Relaxed structures from a DFT study of these cases, among others:
- the reaction OH(surface) + HCl(g) → Cl(surface) + H2O(g) on amorphous HfO2 with 6.7 OH per nm², after replacing 0.8 OH per nm² by Cl
- the reaction OH(surface) + 1/2 Cl2(g) → Cl(surface) + 1/2 O2(g) + 1/2 H2(g) on amorphous HfO2 with 6.7 OH per nm², after replacing 0.8 OH per nm² by Cl
- the reaction OH(surface) + HCl(g) → Cl(surface) + H2O(g) on amorphous HfO2 with 6.7 OH per nm², after replacing 1.7 OH per nm² by Cl
- the reaction OH(surface) + 1/2 Cl2(g) → Cl(surface) + 1/2 O2(g) + 1/2 H2(g) on amorphous HfO2 with 6.7 OH per nm², after replacing 1.7 OH per nm² by Cl
- the reaction OH(surface) + HCl(g) → Cl(surface) + H2O(g) on amorphous HfO2 with 6.7 OH per nm², after replacing 3.3 OH per nm² by Cl
- the reaction OH(surface) + 1/2 Cl2(g) → Cl(surface) + 1/2 O2(g) + 1/2 H2(g) on amorphous HfO2 with 6.7 OH per nm², after replacing 3.3 OH per nm² by Cl
- the removal of one surface atom as HfCl4(g) on amorphous HfO2 with 6.7 OH per nm², after replacing 3.3 OH per nm² by Cl
- the reaction OH(surface) + HCl(g) → Cl(surface) + H2O(g) on amorphous HfO2 with 6.7 OH per nm², after replacing 5.0 OH per nm² by Cl

They can include metastable forms and reference structures, such as a clean host or a free molecule. Learned potentials proposed many of the starting structures, and made any amorphous part.

The surface at one coverage (ClH13Hf28O62), relaxed in r2SCAN+rVV10 with the first 49 atoms held:
104
Lattice="11.0452 0 0 -0.3012 10.8186 0 0 0 32" pbc="T T F"
H 3.936 6.808 2
O 4.147 7.473 2.655
H 0.503 1.544 3.021
H 2.618 3.776 3.005
O 1.034 0.885 3.479
O 1.971 3.436 3.627
H 6.892 8.544 3.691
O 1.544 9.102 3.87
O 9.528 8.735 4.066
Hf 3.057 7.979 4.209
H 4.377 10.627 4.22
O 2.018 6.307 4.3
O 4.565 9.685 4.311
O 6.901 8.257 4.61
Hf -0.088 9.996 4.559
O 10.165 4.413 4.75
Hf 2.333 1.742 4.914
O 4.261 1.958 4.916
Hf 1.026 4.792 4.981
H 6.879 6.044 4.958
O 9.872 0.572 5.287
O 6.962 5.309 5.578
O 7.571 2.533 5.751
Hf 8.725 8.243 5.782
O 1.72 0.124 5.932
Hf 5.617 9.168 6.042
O 1.548 3.061 6.13
Hf 8.717 4.309 6.109
O 3.958 7.954 6.117
Hf 5.618 2.347 6.356
O 9.403 6.454 6.389
O 10.53 9.066 6.431
O 5.564 0.263 6.567
Hf 8.797 1.012 6.78
O 7.66 9.826 6.836
O 0.983 5.385 6.872
O 5.046 4.194 6.951
O 6.887 7.56 6.973
O 9.74 2.813 7.215
Hf 6.206 5.764 7.69
O 1.466 8.172 7.661
Hf 0.733 10.249 7.7
Hf -0.152 6.857 7.828
Hf 0.517 3.438 7.92
O 7.726 4.499 7.956
O 4.279 2.079 8.061
O 6.846 1.814 8.203
Hf 3.387 7.977 8.179
O 5.192 9.052 8.168
O 9.954 0.161 8.264
O 0.975 1.476 8.335
O 4.173 6.112 8.33
Hf 5.156 0.301 8.636
O 10.3 5.036 8.597
O 2.796 10.174 8.55
Hf 7.384 8.698 8.743
Hf 4.026 4.007 8.765
O 9.409 8.09 8.787
O 2.091 3.857 9.16
O 6.733 6.887 9.47
O 6.688 10.458 9.489
Hf 7.477 3.124 9.617
O 5.768 4.245 9.622
O 0.452 9.901 9.728
O 0.395 6.87 9.915
Hf 10.787 1.06 9.989
O -0.075 3.15 10.235
O 3.027 8.103 10.242
O 8.859 1.724 10.256
O 4.425 0.166 10.528
Hf 10.224 5.152 10.581
Hf 10.158 8.593 10.748
O 8.277 4.699 10.804
O 7.951 8.766 10.822
Hf 2.252 10.083 10.757
H 5.794 4.887 10.933
O 3.208 5.176 11.008
Hf 7.917 0.126 11.141
O 1.578 1.22 11.063
O 6.563 1.859 11.093
Hf 1.854 3.316 11.163
O 3.901 2.856 11.334
Hf 7.422 6.701 11.38
Hf 1.932 6.802 11.37
O 9.634 10.519 11.392
O 9.462 6.838 11.614
O 0.753 5.052 11.811
O 5.869 5.33 11.858
O 1 8.607 11.859
Hf 4.944 1.304 12.11
O 3.122 10.66 12.704
O 6.248 10.681 12.7
Hf 4.178 4.627 12.765
O 6.672 7.708 12.935
H 6.174 9.748 12.988
O 3.003 6.437 13.147
O 2.339 3.586 13.244
H 2.544 10.678 13.472
O 5.059 2.791 13.595
H 6.195 7.227 13.626
H 1.675 4.152 13.652
H 3.138 6.889 13.984
H 5.505 2.934 14.433
Cl 5.08 5.458 14.946

The surface at one coverage (Cl2H12Hf28O61), relaxed in r2SCAN+rVV10 with the first 49 atoms held:
103
Lattice="11.0452 0 0 -0.3012 10.8186 0 0 0 32" pbc="T T F"
H 3.936 6.808 2
O 4.147 7.473 2.655
H 0.503 1.544 3.021
H 2.618 3.776 3.005
O 1.034 0.885 3.479
O 1.971 3.436 3.627
H 6.892 8.544 3.691
O 1.544 9.102 3.87
O 9.528 8.735 4.066
Hf 3.057 7.979 4.209
H 4.377 10.627 4.22
O 2.018 6.307 4.3
O 4.565 9.685 4.311
O 6.901 8.257 4.61
Hf -0.088 9.996 4.559
O 10.165 4.413 4.75
Hf 2.333 1.742 4.914
O 4.261 1.958 4.916
Hf 1.026 4.792 4.981
H 6.879 6.044 4.958
O 9.872 0.572 5.287
O 6.962 5.309 5.578
O 7.571 2.533 5.751
Hf 8.725 8.243 5.782
O 1.72 0.124 5.932
Hf 5.617 9.168 6.042
O 1.548 3.061 6.13
Hf 8.717 4.309 6.109
O 3.958 7.954 6.117
Hf 5.618 2.347 6.356
O 9.403 6.454 6.389
O 10.53 9.066 6.431
O 5.564 0.263 6.567
Hf 8.797 1.012 6.78
O 7.66 9.826 6.836
O 0.983 5.385 6.872
O 5.046 4.194 6.951
O 6.887 7.56 6.973
O 9.74 2.813 7.215
Hf 6.206 5.764 7.69
O 1.466 8.172 7.661
Hf 0.733 10.249 7.7
Hf -0.152 6.857 7.828
Hf 0.517 3.438 7.92
O 7.726 4.499 7.956
O 4.279 2.079 8.061
O 6.846 1.814 8.203
Hf 3.387 7.977 8.179
O 5.192 9.052 8.168
O 10.015 0.161 8.218
O 4.155 6.15 8.345
O 1.012 1.495 8.369
O 10.314 5.055 8.646
O 2.773 10.196 8.572
Hf 5.242 0.353 8.683
Hf 4.06 3.969 8.833
O 9.367 8.082 8.802
Hf 7.327 8.727 8.785
O 2.058 4.077 9.169
O 6.711 6.879 9.412
Hf 7.441 3.188 9.568
O 5.818 4.408 9.608
O 6.704 10.457 9.63
O 0.426 9.84 9.741
Hf 10.748 1.036 9.978
O 0.408 6.877 9.991
O 8.838 1.756 10.135
O -0.031 3.12 10.228
O 2.96 8.137 10.261
O 4.388 0.196 10.559
O 3.858 2.775 10.585
Hf 10.324 5.109 10.638
Hf 2.275 10.133 10.63
Hf 10.015 8.536 10.716
O 8.334 4.678 10.789
O 6.452 1.96 10.93
O 7.877 8.563 10.92
O 1.574 1.18 11.064
Hf 1.934 3.25 11.07
O 3.404 5.257 11.165
Hf 7.458 6.505 11.215
Hf 7.888 0.394 11.329
O 9.533 10.463 11.286
Hf 2.043 6.697 11.363
O 9.489 6.762 11.665
O 0.907 4.955 11.836
Hf 4.784 1.657 11.974
O 0.903 8.583 11.983
O 6.082 6.135 12.533
O 6.242 0.129 12.633
O 3.105 3.085 12.918
Hf 4.481 5.069 12.92
H 0.891 8.897 12.895
H 5.595 10.137 13.017
O 5.632 3.302 13.082
H 6.604 3.267 13.099
Cl 8.701 1.906 13.212
O 3.044 6.773 13.151
Cl 2.978 10.62 13.218
H 2.74 2.917 13.793
H 2.943 7.065 14.06
O 4.123 5.171 14.865
H 4.671 4.721 15.512

The surface at one coverage (Cl2H12Hf28O61), relaxed in r2SCAN+rVV10 with the first 49 atoms held:
103
Lattice="11.0452 0 0 -0.3012 10.8186 0 0 0 32" pbc="T T F"
H 3.936 6.808 2
O 4.147 7.473 2.655
H 0.503 1.544 3.021
H 2.618 3.776 3.005
O 1.034 0.885 3.479
O 1.971 3.436 3.627
H 6.892 8.544 3.691
O 1.544 9.102 3.87
O 9.528 8.735 4.066
Hf 3.057 7.979 4.209
H 4.377 10.627 4.22
O 2.018 6.307 4.3
O 4.565 9.685 4.311
O 6.901 8.257 4.61
Hf -0.088 9.996 4.559
O 10.165 4.413 4.75
Hf 2.333 1.742 4.914
O 4.261 1.958 4.916
Hf 1.026 4.792 4.981
H 6.879 6.044 4.958
O 9.872 0.572 5.287
O 6.962 5.309 5.578
O 7.571 2.533 5.751
Hf 8.725 8.243 5.782
O 1.72 0.124 5.932
Hf 5.617 9.168 6.042
O 1.548 3.061 6.13
Hf 8.717 4.309 6.109
O 3.958 7.954 6.117
Hf 5.618 2.347 6.356
O 9.403 6.454 6.389
O 10.53 9.066 6.431
O 5.564 0.263 6.567
Hf 8.797 1.012 6.78
O 7.66 9.826 6.836
O 0.983 5.385 6.872
O 5.046 4.194 6.951
O 6.887 7.56 6.973
O 9.74 2.813 7.215
Hf 6.206 5.764 7.69
O 1.466 8.172 7.661
Hf 0.733 10.249 7.7
Hf -0.152 6.857 7.828
Hf 0.517 3.438 7.92
O 7.726 4.499 7.956
O 4.279 2.079 8.061
O 6.846 1.814 8.203
Hf 3.387 7.977 8.179
O 5.192 9.052 8.168
O 10.011 0.161 8.216
O 1.007 1.501 8.378
O 4.153 6.149 8.351
O 10.31 5.063 8.644
O 2.762 10.199 8.562
Hf 5.264 0.353 8.667
Hf 4.051 3.959 8.833
O 9.368 8.084 8.805
Hf 7.328 8.719 8.785
O 2.048 4.093 9.177
O 6.715 6.866 9.416
Hf 7.423 3.18 9.582
O 5.803 4.396 9.616
O 6.727 10.449 9.617
O 0.427 9.842 9.756
Hf 10.723 1.032 9.977
O 0.41 6.882 9.993
O 8.822 1.76 10.16
O -0.054 3.128 10.221
O 2.961 8.149 10.27
O 4.429 0.169 10.503
O 3.812 2.75 10.586
Hf 10.317 5.114 10.633
Hf 10.011 8.543 10.715
Hf 2.293 10.164 10.652
O 8.326 4.68 10.792
O 6.429 1.928 10.919
O 7.866 8.549 10.924
O 1.507 1.188 11.085
Hf 1.901 3.239 11.067
O 3.431 5.266 11.174
Hf 7.452 6.505 11.221
Hf 7.853 0.394 11.34
Hf 2.043 6.705 11.348
O 9.508 10.458 11.287
O 9.486 6.764 11.666
O 0.91 4.963 11.826
Hf 4.723 1.599 11.966
O 0.922 8.583 12.01
O 6.048 6.126 12.53
O 6.183 0.092 12.638
O 3.332 0.017 12.666
O 3.045 3.077 12.93
Hf 4.465 5.06 12.898
H 0.859 8.798 12.946
H 5.513 10.075 12.937
O 5.575 3.286 13.022
H 6.544 3.242 13.082
H 2.619 0.297 13.248
O 3.036 6.769 13.158
Cl 8.647 1.861 13.251
H 2.7 3.028 13.83
H 2.872 7.013 14.072
Cl 4.08 5.041 15.299

The surface at one coverage (Cl4H10Hf28O59), relaxed in r2SCAN+rVV10 with the first 49 atoms held:
101
Lattice="11.0452 0 0 -0.3012 10.8186 0 0 0 32" pbc="T T F"
H 3.936 6.808 2
O 4.147 7.473 2.655
H 0.503 1.544 3.021
H 2.618 3.776 3.005
O 1.034 0.885 3.479
O 1.971 3.436 3.627
H 6.892 8.544 3.691
O 1.544 9.102 3.87
O 9.528 8.735 4.066
Hf 3.057 7.979 4.209
H 4.377 10.627 4.22
O 2.018 6.307 4.3
O 4.565 9.685 4.311
O 6.901 8.257 4.61
Hf -0.088 9.996 4.559
O 10.165 4.413 4.75
Hf 2.333 1.742 4.914
O 4.261 1.958 4.916
Hf 1.026 4.792 4.981
H 6.879 6.044 4.958
O 9.872 0.572 5.287
O 6.962 5.309 5.578
O 7.571 2.533 5.751
Hf 8.725 8.243 5.782
O 1.72 0.124 5.932
Hf 5.617 9.168 6.042
O 1.548 3.061 6.13
Hf 8.717 4.309 6.109
O 3.958 7.954 6.117
Hf 5.618 2.347 6.356
O 9.403 6.454 6.389
O 10.53 9.066 6.431
O 5.564 0.263 6.567
Hf 8.797 1.012 6.78
O 7.66 9.826 6.836
O 0.983 5.385 6.872
O 5.046 4.194 6.951
O 6.887 7.56 6.973
O 9.74 2.813 7.215
Hf 6.206 5.764 7.69
O 1.466 8.172 7.661
Hf 0.733 10.249 7.7
Hf -0.152 6.857 7.828
Hf 0.517 3.438 7.92
O 7.726 4.499 7.956
O 4.279 2.079 8.061
O 6.846 1.814 8.203
Hf 3.387 7.977 8.179
O 5.192 9.052 8.168
O 9.954 0.171 8.28
O 0.977 1.469 8.315
O 4.165 6.147 8.352
O 10.286 5.083 8.633
O 2.81 10.222 8.568
Hf 5.179 0.341 8.66
Hf 7.34 8.707 8.738
Hf 4.034 3.973 8.844
O 9.362 8.089 8.779
O 2.054 4.073 9.198
O 6.726 6.871 9.414
O 6.694 10.455 9.527
Hf 7.432 3.17 9.583
O 5.815 4.36 9.621
O 0.447 9.837 9.73
Hf 10.777 1.058 10.005
O 0.394 6.92 9.965
O -0.046 3.146 10.088
O 2.985 8.15 10.228
O 8.842 1.752 10.281
O 4.476 0.18 10.608
O 3.827 2.796 10.617
Hf 10.315 5.118 10.618
Hf 2.311 10.153 10.643
Hf 10.047 8.553 10.685
O 8.308 4.69 10.819
O 1.684 1.156 10.887
O 7.871 8.654 10.877
O 6.494 1.877 10.997
Hf 7.894 0.213 11.165
Hf 1.852 3.23 11.173
O 3.47 5.327 11.194
Hf 7.459 6.541 11.224
Hf 2.06 6.733 11.343
O 9.572 10.468 11.32
O 9.475 6.802 11.634
O 0.932 5.058 11.742
Hf 4.749 1.74 11.964
O 0.94 8.617 11.966
O 6.08 6.178 12.535
Cl 0.064 2.488 12.937
H 6.602 3.501 12.875
Hf 4.459 5.161 12.948
H 0.903 8.92 12.881
O 3.149 3.178 12.951
O 5.646 3.416 12.958
O 3.033 6.843 13.154
Cl 2.981 10.73 13.191
Cl 6.7 0.069 13.31
H 2.7 2.968 13.782
H 2.912 7.23 14.025
Cl 4.192 5.179 15.339

The surface at one coverage (Cl6H8Hf28O57), relaxed in r2SCAN+rVV10 with the first 49 atoms held:
99
Lattice="11.0452 0 0 -0.3012 10.8186 0 0 0 32" pbc="T T F"
H 3.936 6.808 2
O 4.147 7.473 2.655
H 0.503 1.544 3.021
H 2.618 3.776 3.005
O 1.034 0.885 3.479
O 1.971 3.436 3.627
H 6.892 8.544 3.691
O 1.544 9.102 3.87
O 9.528 8.735 4.066
Hf 3.057 7.979 4.209
H 4.377 10.627 4.22
O 2.018 6.307 4.3
O 4.565 9.685 4.311
O 6.901 8.257 4.61
Hf -0.088 9.996 4.559
O 10.165 4.413 4.75
Hf 2.333 1.742 4.914
O 4.261 1.958 4.916
Hf 1.026 4.792 4.981
H 6.879 6.044 4.958
O 9.872 0.572 5.287
O 6.962 5.309 5.578
O 7.571 2.533 5.751
Hf 8.725 8.243 5.782
O 1.72 0.124 5.932
Hf 5.617 9.168 6.042
O 1.548 3.061 6.13
Hf 8.717 4.309 6.109
O 3.958 7.954 6.117
Hf 5.618 2.347 6.356
O 9.403 6.454 6.389
O 10.53 9.066 6.431
O 5.564 0.263 6.567
Hf 8.797 1.012 6.78
O 7.66 9.826 6.836
O 0.983 5.385 6.872
O 5.046 4.194 6.951
O 6.887 7.56 6.973
O 9.74 2.813 7.215
Hf 6.206 5.764 7.69
O 1.466 8.172 7.661
Hf 0.733 10.249 7.7
Hf -0.152 6.857 7.828
Hf 0.517 3.438 7.92
O 7.726 4.499 7.956
O 4.279 2.079 8.061
O 6.846 1.814 8.203
Hf 3.387 7.977 8.179
O 5.192 9.052 8.168
O 10.03 0.158 8.202
O 1.02 1.507 8.353
O 4.15 6.139 8.355
O 10.303 5.056 8.629
O 2.791 10.191 8.569
Hf 5.248 0.341 8.681
Hf 4.047 3.955 8.815
O 9.371 8.084 8.777
Hf 7.332 8.724 8.776
O 2.06 4.115 9.212
O 6.709 6.877 9.415
Hf 7.419 3.185 9.581
O 5.786 4.38 9.608
O 6.708 10.453 9.618
O 0.435 9.852 9.729
Hf 10.754 1.048 9.956
O 0.401 6.884 9.975
O 8.833 1.752 10.077
O -0.05 3.134 10.204
O 2.938 8.128 10.268
O 4.392 0.216 10.556
Hf 10.294 5.125 10.617
Hf 2.269 10.129 10.645
O 3.81 2.827 10.678
Hf 10.028 8.546 10.696
O 8.3 4.707 10.771
O 6.433 1.887 10.939
O 7.905 8.591 10.884
O 1.558 1.209 11.023
Hf 1.87 3.262 11.097
Hf 7.471 6.553 11.224
Hf 7.942 0.379 11.3
O 9.564 10.483 11.271
O 3.436 5.356 11.45
Hf 2.005 6.722 11.406
O 9.49 6.778 11.648
O 0.874 4.988 11.8
Hf 4.751 1.65 11.965
O 0.853 8.601 11.951
O 6.112 6.229 12.567
H 0.857 8.873 12.878
H 6.579 3.296 13.048
O 5.609 3.361 12.968
Cl 8.731 2.041 13.06
Hf 4.606 5.172 13.125
Cl 2.866 10.607 13.115
Cl 6.021 10.553 13.075
Cl 2.795 3.042 13.484
Cl 2.816 7.086 13.709
Cl 4.822 5.229 15.484

The surface at one coverage (Cl8H6Hf28O55), relaxed in r2SCAN+rVV10 with the first 49 atoms held:
97
Lattice="11.0452 0 0 -0.3012 10.8186 0 0 0 32" pbc="T T F"
H 3.936 6.808 2
O 4.147 7.473 2.655
H 0.503 1.544 3.021
H 2.618 3.776 3.005
O 1.034 0.885 3.479
O 1.971 3.436 3.627
H 6.892 8.544 3.691
O 1.544 9.102 3.87
O 9.528 8.735 4.066
Hf 3.057 7.979 4.209
H 4.377 10.627 4.22
O 2.018 6.307 4.3
O 4.565 9.685 4.311
O 6.901 8.257 4.61
Hf -0.088 9.996 4.559
O 10.165 4.413 4.75
Hf 2.333 1.742 4.914
O 4.261 1.958 4.916
Hf 1.026 4.792 4.981
H 6.879 6.044 4.958
O 9.872 0.572 5.287
O 6.962 5.309 5.578
O 7.571 2.533 5.751
Hf 8.725 8.243 5.782
O 1.72 0.124 5.932
Hf 5.617 9.168 6.042
O 1.548 3.061 6.13
Hf 8.717 4.309 6.109
O 3.958 7.954 6.117
Hf 5.618 2.347 6.356
O 9.403 6.454 6.389
O 10.53 9.066 6.431
O 5.564 0.263 6.567
Hf 8.797 1.012 6.78
O 7.66 9.826 6.836
O 0.983 5.385 6.872
O 5.046 4.194 6.951
O 6.887 7.56 6.973
O 9.74 2.813 7.215
Hf 6.206 5.764 7.69
O 1.466 8.172 7.661
Hf 0.733 10.249 7.7
Hf -0.152 6.857 7.828
Hf 0.517 3.438 7.92
O 7.726 4.499 7.956
O 4.279 2.079 8.061
O 6.846 1.814 8.203
Hf 3.387 7.977 8.179
O 5.192 9.052 8.168
O 9.98 0.171 8.26
O 1 1.473 8.318
O 4.152 6.141 8.368
Hf 5.219 0.347 8.646
O 10.291 5.091 8.638
O 2.822 10.214 8.564
O 9.347 8.08 8.726
Hf 7.329 8.693 8.726
Hf 4.046 3.952 8.843
O 2.087 4.097 9.248
O 6.703 6.867 9.405
O 6.706 10.448 9.505
Hf 7.441 3.186 9.588
O 5.804 4.364 9.629
O 0.457 9.834 9.743
Hf 10.774 1.069 10.005
O -0.018 3.156 10.027
O 0.399 6.931 9.992
O 8.842 1.772 10.227
O 2.934 8.163 10.274
O 4.476 0.234 10.567
Hf 10.326 5.128 10.626
Hf 9.994 8.552 10.636
Hf 2.334 10.188 10.627
O 3.822 2.876 10.755
O 8.32 4.7 10.775
O 7.864 8.636 10.837
O 1.678 1.167 10.907
O 6.479 1.844 10.921
Hf 7.897 0.23 11.137
Hf 1.809 3.211 11.184
Hf 7.468 6.54 11.21
O 9.538 10.476 11.253
Hf 2.096 6.732 11.443
O 3.596 5.501 11.513
O 9.459 6.797 11.599
O 0.973 5.055 11.735
Hf 4.808 1.694 11.968
Cl 0.715 8.767 12.476
O 6.157 6.418 12.62
Cl 10.836 2.507 12.733
Cl 3.121 10.71 13.135
Cl 6.227 3.407 13.299
Hf 4.665 5.379 13.252
Cl 6.424 10.798 13.253
Cl 3.034 3.175 13.526
Cl 2.941 7.164 13.759
Cl 4.886 5.457 15.614
